CsLuO2 (space group I-42d, tetragonal) was studied in DFT-r2SCAN, where its magnetic moment equals 0.00 μB per atom.
Within DFT-PBEsol, Li2CaSnS4 (space group Pmn21) is found to have a magnetic moment of 0.00 μB per atom.
Within r2SCAN+rVV10, USb2O6 (space group C2/m, monoclinic) is found to have a magnetic moment of 0.00 μB per atom.
Within rev-vdW-DF2, Na3HS (space group Pm-3m, cubic) is found to have a magnetic moment of 0.00 μB per atom.
Within r2SCAN+rVV10, BaHf(BO3)2 (space group R-3, rhombohedral) is found to have a magnetic moment of 0.00 μB per atom.
YMgPtIn4 (space group P4/mmm, tetragonal) was studied in DFT-r2SCAN, where its magnetic moment equals 0.00 μB per atom.
Within DFT-PBE, Co2Ir (space group Pnma, orthorhombic) is found to have a magnetic moment of 1.09 μB per atom.
YAgO2 (space group P63/mmc, hexagonal) was studied in DFT-HSE06, where its magnetic moment equals 0.00 μB per atom.
Within DFT-r2SCAN, Ag2(NO3)Cl (space group Pnma, orthorhombic) is found to have a magnetic moment of 0.00 μB per atom.
Within DFT-PBEsol, CoAl2 (space group Fm-3m) is found to have a magnetic moment of 0.00 μB per atom.
Within DFT-r2SCAN, Ba3CaMoO7 (space group P21/m, monoclinic) is found to have a magnetic moment of 0.00 μB per atom.
Cs2NbSbO6 (space group P21/m) was studied in DFT-r2SCAN, where its magnetic moment equals 0.00 μB per atom.
Tb3S4 (space group I-43d, cubic) was studied in DFT-r2SCAN (remark: 4f moments left out), where its magnetic moment equals 0.00 μB per atom.
Within DFT-r2SCAN, ThSbS (space group Immm, orthorhombic) is found to have a magnetic moment of 0.00 μB per atom.
Rb4MnZr2Cl12 (space group R-3m, rhombohedral) was studied in r2SCAN+rVV10 (remark: the magnetic order is undecided), where its magnetic moment equals 0.00 μB per atom.
Within DFT-r2SCAN, SrB2Se2S2 (space group Cc, monoclinic) is found to have a magnetic moment of 0.00 μB per atom.